{"formula": "Ni1 Ta1", "sg": "No. 221", "xc": "LDA", "cell volume per atom [Å^3/atom]": 13.7}